{"compound": "trigonal cadmium manganese sulfide (CdMnS2)", "space_group": "P3m1, trigonal", "system": "temperature: 300, mass of: Cd, mass: 200.6", "method": "Boltzmann equation in r2SCAN, with Cd's mass set to 200.6", "remark": "without scattering by spins", "phonon thermal conductivity along the b axis at room temperature from r²SCAN Boltzmann transport calculations with the mass of one atomic species modified [W/m·K]": 7.46, "r²SCAN Boltzmann transport lattice thermal conductivity κ_lat along c at room temperature with an artificial mass for one element [W/m·K]": 3.50}
{"compound": "tetragonal CsMnBi intermetallic", "space_group": "P4/nmm, tetragonal", "system": "temperature: 300, mass of: Mn, mass: 130.0", "method": "Boltzmann equation in r2SCAN+rVV10, with Mn's mass set to 130", "remark": "without scattering by spins", "phonon thermal conductivity along the b axis at room temperature from r²SCAN Boltzmann transport calculations with the mass of one atomic species modified [W/m·K]": 2.50, "r²SCAN Boltzmann transport lattice thermal conductivity κ_lat along c at room temperature with an artificial mass for one element [W/m·K]": 0.71}
{"compound": "SrCaCo2N2", "space_group": "P4/mmm", "system": "temperature: 300, mass of: Ca, mass: 87.6", "method": "Boltzmann equation in r2SCAN, with Ca's mass set to 87.6", "remark": "without scattering by spins", "phonon thermal conductivity along the b axis at room temperature from r²SCAN Boltzmann transport calculations with the mass of one atomic species modified [W/m·K]": 9.66, "r²SCAN Boltzmann transport lattice thermal conductivity κ_lat along c at room temperature with an artificial mass for one element [W/m·K]": 59.97}
{"compound": "MgVS2", "space_group": "R-3m", "system": "temperature: 300, mass of: V, mass: 24.3", "method": "Boltzmann equation in r2SCAN+rVV10, with V's mass set to 24.3", "remark": "without scattering by spins", "phonon thermal conductivity along the b axis at room temperature from r²SCAN Boltzmann transport calculations with the mass of one atomic species modified [W/m·K]": 19.63, "r²SCAN Boltzmann transport lattice thermal conductivity κ_lat along c at room temperature with an artificial mass for one element [W/m·K]": 18.14}